DFT results

Calculations on an Ir-on-Si substitution (Ir_{Si}) in zincblende Si0.5Ge0.5 (an ordered alloy, charge 0, spin 1/2, about C3v symmetry, nucleus: Ge with 4 Si at 2.40 Å, 5.99 Å from the atom with the most spin, mean of 3 alike) with HSE06 yield a local spin population from Voronoi analysis of 0.021 electrons, a net s-electron spin within the atom's projector augmented-wave sphere of 0.003 electrons, a net p-electron spin within the atom's projector augmented-wave sphere of 0.012 electrons and a d contribution to the site's PAW-sphere spin magnetisation of 0.001 electrons.
Calculations on an interstitial C atom (C_{i}) in sapphire (Al2O3) (in the most stable geometry along its diffusion pathway) with PBEsol (remark: depends on the cell's size; a rival form or path lies close; not checked against measurements) yield a lowest principal value of the defect elastic dipole, q = +4, Fermi energy at the valence-band maximum (expansion positive) of 1.1 eV, an intermediate principal value of the force dipole tensor (elastic dipole, positive for dilation of the crystal) in the +4 charge state, E_F at the valence band top of 1.1 eV and a largest elastic dipole eigenvalue at charge +4, Fermi energy at the valence-band maximum (positive if the lattice expands) of 53.6 eV.
Calculations on the band of the rock of SiH2 bonded to two Ge (one mode per cell) at the reacting site before the step SiH2* → Si* + H2(g) (bridging the two atoms of one dimer (Ge and Ge)) on otherwise H-covered Si(001) (2 × 1), top layer Ge (lateral cell size 2.4 nm²) with PBEsol (remark: not checked against measurements) yield an IR intensity per cell with the field normal to the surface of 0.0 km/mol.
With optB86b-vdW on r²SCAN geometries, we obtain for a Sc-on-Si substitution (Sc_{Si}) in Pd2Si in P-62m (lowest-energy inequivalent site) (remark: not checked against measurements) a Sc impurity formation energy, referenced to bulk Sc and bulk Si of -0.28 eV.
Calculations on Al(C2H5)3 adsorbed on Al-terminated RuAl(100) carrying 2.5 preadsorbed C2H5C5H4 per nm² (simulation cell of 1.61 nm² in the surface plane) with rev-vdW-DF2 (remark: this method missed its lab check on clean surfaces) yield an adsorption energy E_ads (negative = bound) of -0.78 eV.
With r²SCAN+rVV10, we obtain for a ferroelectric Pca2_1 Hf0.5Zr0.5O2(001) film sandwiched between Ta-terminated TaN(111) electrodes under short-circuit conditions (8 cation planes thick, ordered alloy, rock-salt TaN strained to fit the film, abrupt single-domain model, polarization counted from cubic fluorite, with 1 O added for each outermost cation at its top interface, polarized toward the top interface, at the interface that the polarization points toward) (remark: not checked against measurements; an electrode reconstructed; the film reconstructed here) an areal density of contacts between oxygen in the film and tantalum in the electrode of 29.0 per nm², a shortest contact distance between film O and electrode Ta atoms of 1.96 angstrom, a mean interfacial bond length between film O and electrode Ta of 2.19 angstrom, an areal density of contacts between zirconium in the film and tantalum in the electrode of 15.1 per nm², a shortest contact distance between film Zr and electrode Ta atoms of 2.94 angstrom and a mean interfacial bond length between film Zr and electrode Ta of 3.55 angstrom.
Calculations on an In atom (bonded to 3 C, and to 3 Cu of the surface) of intact adsorbed (3-dimethylaminopropyl)dimethylindium on bare Cu(111) surface (adsorption density 1.14 nm⁻²) with RPBE ΔSCF on r²SCAN+rVV10 geometries (remark: not checked against measurements; partly dissociated, with a bond stretched by over 18%; at best metastable, as a reacted form is lower) yield a core-level In 3d5/2 binding-energy shift (relative to In bonded to 3 C and N in gaseous InMe2(dmp), after adding the adsorbate-free surface's work function) of -1.37 eV.
Calculations on Pca2₁ ZrO2:N (3.12% anion-site substitution, 1.56% of O sites vacant for charge compensation) ((001) orientation, 0% equibiaxial strain, Zr32O61N2 simulation cell, homogeneous P reversal via Pbcm, O traversing the metal-ion planes) with r²SCAN+rVV10 (remark: not checked against measurements) yield a barrier height for polarization switching of 149.6 meV per formula unit, an energy of the polarization-reversed state with respect to the starting state, for a fixed dopant arrangement of 18.6 meV per formula unit and a P_s = ΔP/2 along the c axis of 66.5 μC/cm².
With RPBE//r²SCAN+rVV10, we obtain for the reaction Zn(C2H5)2(g) → ZnC2H5* + C2H5* (dissociative adsorption; ZnC2H5 goes to the Sb atom and C2H5 to the Ga atom) at two bonded surface atoms (bare Ga and bare Sb) on adsorbate-free GaSb(110) (1.58 nm² slab cell) (remark: r2SCAN+rVV10 missed its lab check on barriers) an E_a from the adsorbed state of 0.23 eV, a ΔE‡ measured from the infinitely separated reactants of 0.55 eV, an activation energy of the reverse reaction of 0.76 eV and an overall energy barrier (largest rise from any state to a later one) of 0.55 eV.
Calculations on an ordered monolayer of the phosphonic acid C6H7O3P (R-PO(OH)2 → RPO3* + H2, R = phenyl) on clean rhodium (111) surface (4.6 molecules/nm², 2 per cell) with r²SCAN+rVV10 on rev-vdW-DF2 geometries (remark: this kind of calculation missed its lab check; such changes were mostly too negative) yield a ΔWF upon coating of -1.14 eV.
Calculations on a Si atom (in Cl3Si; bonded to 3 Cl, and to 3 Pd of the surface) of reacted Si2Cl6 (split into Cl3Si (on Pd), 2 × Cl (on Pd) and ClSi (on Pd)) on bare Pd(111) surface (adsorption density 0.95 nm⁻²) with r²SCAN+rVV10 (remark: other products may be lower) yield a shortest Si-Cl bond distance of 2.10 angstrom, a maximum Si–Cl bond length of 2.18 angstrom, a minimum Si–Pd bond distance to the substrate of 2.38 angstrom, a maximum bond length r_max(Si–Pd_surf) of 2.47 angstrom and a Δz above the uppermost heavy atom of the adsorbate-free surface of 1.9 angstrom.
Calculations on an O atom (of a hydroxyl; neighbours Zn at 1.98 Å (which has 5 O), Zn at 2.19 Å (5 O), In at 2.28 Å (4 O); H at 0.976 Å; 0.98 Å from the defect) at interstitial H (charge -1; as a hydroxyl; nearest metals Zn at 2.5 Å, Zn at 2.7 Å, In at 2.7 Å, In at 3.0 Å and In at 3.0 Å) in amorphous indium zinc oxide with an atomic In:Zn ratio of 2:1 with HSE06 on r²SCAN geometries (remark: such values missed their lab check; a learned potential made the glass; the structure isn't a minimum in HSE06; it may ionize in a larger cell; metals trap two of the electrons, and in HSE06 such forms are almost never as stable as charge +1; includes a lasting rearrangement of the glass) yield a ¹⁷O quadrupolar coupling constant C_Q of -5.81 MHz and an asymmetry η_Q of the quadrupole coupling tensor of 0.25.
With ωB97M-V/SMD//B3LYP-D4, we obtain for the aqueous cleavage of the Si-O bond of Si(CH=CH2)(CH3)2-OSiH3 (a cluster model of a silylated oxide or low-k film) by HF with H3O⁺ (direct reaction with 1 M pre-associated etchant without forming an adduct, 3 extra explicit solvent waters) (remark: this method missed its lab check) an electronic energy of the pre-reaction complex with respect to the separated reactants of -36.3 kJ/mol, a relative electronic energy of the TS (Si-F formation, Si-O cleavage, 3 H transfers) vs. separated reactants of 17.3 kJ/mol and an electronic energy of the post-reaction complex with respect to the separated reactants of -52.7 kJ/mol.
With LC-ωPBE-D3(BJ)/SMD//B3LYP-D4, we obtain for the aqueous cleavage of the Si-O bond of Si(OH)2F-OSiH3 (a cluster model of SiO2) by H3PO4 (3 further explicit waters, etchant at 1 mol/L, associative path) (remark: this method missed its lab check) a Gibbs free energy of the intermediate (adduct) relative to the separated reactants at 25 °C of 23.9 kJ/mol.
Calculations on the reaction Si-O + HCl → Si-Cl + H-O of one molecule with one Si-O bond in borophosphosilicate glass with three B and two P to 14 Si (modelled as Si28B6P4O75) (at one 1.6 Å bond picked as typical, with the attacked Si bonded to 4 O, and the leaving O to 2 Si at an angle of 138° to the bond) with r²SCAN+rVV10 (remark: the glass is a bond-switching model; the attacked bond doesn't fully break) yield a zero-point energy correction to the reaction energy (relative to the free gas and the empty glass) of 0.10 eV.
Calculations on the band of the symmetric N-H stretch of NH2 bonded to Si (2 modes per cell) at the reacting site after the step N-H* + HfCl4 → N-HfCl3* + HCl on β-Si3N4(10-10) with 4.5 NH2 and 4.5 NH per nm² (1.3 nm² cell) with rev-vdW-DF2 (remark: such values missed their lab check in r2SCAN+rVV10; the product may have lower forms) yield an intensity-weighted mean harmonic frequency of 3410 1/cm.
Calculations on a Nb-on-La substitution (Nb_{La}) in cubic La2O3 in Ia-3 (at the 24d position, 6 × O at ⟨d⟩ = 2.45 Å) with DD-RSH-CAM yield a nearest-neighbour Nb–O distance, charge state -1 of 1.96 angstrom, a Nb off-site displacement, q = -1 of 0.81 angstrom, a nearest-neighbour Nb–O distance, charge state -2 of 1.96 angstrom and a Nb off-site displacement, q = -2 of 0.81 angstrom.
With B3LYP-D4/C-PCM with no outer waters, we obtain for [Ce(C6H12NO4)(H2O)4]²⁺ dissolved in water (distorted dodecahedral, doublet, ligand bound by 2 alcohol OH, 1 amine N and 1 carboxyl O, protonated at coordinated alcohol O ×2; ligand, in any protonation state: bicinate) a cerium–carboxyl oxygen bond length of 2.372 angstrom, a shortest bond length from Ce to the ligand's alcohol OH of 2.557 Å, a longest bond length from Ce to the ligand's alcohol OH of 2.591 Å, a bond length d(Ce–N) to the amine donor of 2.787 angstrom, a shortest Ce–O_w bond distance of 2.559 angstrom and a maximum Ce–O distance to coordinated water of 2.624 angstrom.
Calculations on the reaction Ir(EtCp)(chd)* → Ir(cyclo[C(CHCH3)CHCHCHCH])(chd)* + H* on Ir(211) precovered with 7.7 CO per nm² (1.82 nm² cell, chd: 1,3-cyclohexadiene) with harmonic transition-state theory on r²SCAN+rVV10//rev-vdW-DF2 (remark: the same calculation in rev-vdW-DF2 missed its lab check on clean surfaces' barriers; an adsorbate's ring lies on the surface, and has nearly left its metal; the barrier may be far too high, as the path may not begin at the reactant's lowest pose; may be too fast, as any rise to the separated fragments isn't counted) yield a log10 k_fwd (s⁻¹) at 200 °C of -0.1, a log10 k_fwd (s⁻¹) at 300 °C of 2.1 and a log10 k_fwd (s⁻¹) at 400 °C of 3.6.
With r2SCAN, we obtain for an O atom (bonded to 4 In; to 5 In without the defect; 2.76 Å from the defect) at an O vacancy holding one H (charge +1; as H on metal; the missing O was bonded to 4 In; nearest metals In at 2.0 Å, In at 2.2 Å, In at 2.3 Å, In at 2.6 Å and In at 3.6 Å) in amorphous In-Ga oxide (In:Ga = 2:1) (remark: such values missed their lab check; a learned potential made the glass) a ¹⁷O quadrupolar coupling constant C_Q of -2.15 MHz and an asymmetry η_Q of the quadrupole coupling tensor of 0.30.
With LAK on r²SCAN geometries, we obtain for an In atom (bonded to 5 O at 2.10 to 2.26 Å) in amorphous indium zinc oxide with an atomic In:Zn ratio of 1:2 (quenched structure 6, no defects) (remark: such values missed their lab check, which had only other elements; a learned potential made the glass) a C_Q(¹¹⁵In) of -179 MHz.
With PBEsol ΔSCF on HSE06 geometries, we obtain for an O atom (bonded to 2 Si at 1.62 to 1.69 Å with an angle of 158°; 2.4 Å from the defect's centre; 2.2 Å into the amorphous SiO2 from the SiO2/Hf0.5Zr0.5O2 interface nearest the channel's lower face) at an O vacancy (charge 0; 0.1 Å into the amorphous Hf0.5Zr0.5O2 from the SiO2/Hf0.5Zr0.5O2 interface nearest the channel's lower face) in a stack of Hf0.5Zr0.5O2/SiO2 gate stack on Si(001) (remark: atoms' shifts narrowly missed their lab check; one small model of the interface) a ΔE_B(O 1s) relative to the average inside the defect-free amorphous SiO2 on the upper channel surface of -0.66 eV, an initial-state part of the O 1s shift relative to the mean line inside the amorphous SiO2 on the channel's upper face without the defect of -0.23 eV and a relaxation (final-state) component of the O 1s BE shift with respect to the mean line in the undefected amorphous SiO2 on the channel's upper face of -0.43 eV.
Calculations on gaseous YH(OiPr)2 (name: hydridodiisopropoxoyttrium) with ωB97X-D3(BJ) yield a Hirshfeld charge on Y of 0.86 e, a Hirshfeld (stockholder) charge of the terminal H directly attached to the central Y of -0.28 e and a Hirshfeld charge on each isopropoxo ligand of -0.29 e.
Calculations on an In atom (with a share of the trapped electrons; neighbours O at 2.20, 2.26, 2.35, 2.48 and 2.64 Å; nearest metal In at 3.08 Å; 2.53 Å from the defect) at interstitial H (charge -1; as a hydroxyl; nearest metals Ga at 2.3 Å, Ga at 2.5 Å, In at 2.5 Å, Ga at 2.9 Å and In at 3.0 Å) in amorphous indium gallium oxide with an atomic In:Ga ratio of 1:2 with LAK on r²SCAN geometries (remark: such values missed their lab check, which had only other elements; a learned potential made the glass; metals trap two of the electrons, and in HSE06 such forms are almost never as stable as charge +1; includes a lasting rearrangement of the glass) yield a C_Q(¹¹⁵In) of -338 MHz and an asymmetry η_Q of the quadrupole coupling tensor of 0.51.